crystal & system & functional & remark & result \\
\hline
the reaction Ru(cyclo[CCH2CH2CHCHCH2CH2CH])* → Ru* + cyclo[CCH2CH2CHCHCH2CH2CH]* on Ru(0001) & - & harmonic transition-state theory on rev-vdW-DF2 & this method missed its lab check on barriers; only an estimate, as no saddle converged & log10 of the forward rate constant in s⁻¹ at 200 °C 2.7; log10 of the forward rate constant in s⁻¹ at 300 °C 4.5; log10 of the forward rate constant in s⁻¹ at 400 °C 5.8; 300 °C reverse rate constant per site at unit coverages, log10(k/s⁻¹) 3.6 \\
Si(110) with a single fluorine atom chemisorbed on each first-layer silicon atom & etch step (*Si)(*SiF)SiF2 + HF(g) → (*Si)SiF3 + *SiHF (HF breaking the Si-Si chain bond; once the site has reacted with 1 F2), computational cell spanning 1.25 nm² in the surface plane & r²SCAN+rVV10 & - & change in zero-point energy from the adsorbed reactant to the transition state -0.10 eV; change in zero-point energy from the separated reactants to the transition state -0.04 eV; ZPE correction to the reactant adsorption energy 0.06 eV; ZPE correction to ΔE_rxn (product relative to separated reactants) 0.07 eV \\